compound & symmetry & case & method & remark & result \\
\hline
PuNTe & P4/nmm, tetragonal & +1% (001) biaxial strain & SevenNet-l3i5 (machine-learned potential) & - & cell volume per atom 19.0 A^3/atom \\
VCo2Ge & Fm-3m & - & PBEsol+SOC & - & density of states N(E) averaged over approximately E$_{F}$ ± 0.2 eV 1.212 states/eV per atom; maximum site-projected spin moment 0.976 μ_B; maximum on-site orbital magnetic moment (absolute value) 0.026 μ_B \\
FeCo$_{3}$Au$_{3}$ & Cm, monoclinic & - & EAM (force field) & - & softest optical mode frequency at q = 0 (negative if unstable) 62.71 1/cm \\
AgIn$_{3}$As$_{2}$S$_{2}$ & P-4m2, tetragonal & - & DFT-r2SCAN & - & cell volume per atom 26.5 A^3/atom \\
Mg$_{2}$CoAs$_{2}$O$_{8}$ & P-1, triclinic & - & MN12-SX & - & computed band gap 3.47 eV \\
SrHOF & P63mc & - & PBEsol+D3 & doubtful & hole conductivity effective mass (directional harmonic mean) 6.789 m0 \\
Ga$_{2}$Al$_{2}$NAs$_{3}$ & P-4m2, tetragonal & +2.25% (001) biaxial strain & DFT-PBEsol & - & cell volume per atom 19.9 A^3/atom \\
RaAg$_{2}$SiSe$_{4}$ & I222, orthorhombic & - & DFT-PBEsol & - & computed smallest direct gap 0.616 eV \\